| Crystal | Symmetry | Theory | Average volume per atom [Å³ per atom] |
|---|---|---|---|
| TiNb3C2P2 | P3m1 | PBEsol | 13.0 |